Simulation summary

GFN1-xTB (tight binding) run on B4N3P (Pmm2) finished: lowest optical phonon frequency at Γ (imaginary shown as negative) = -309.9 cm-1
MACE-MPA-0 (machine-learned potential) run on BaB₂SnO₆ (No. 148) finished: cell volume per atom = 13.4 A^3/atom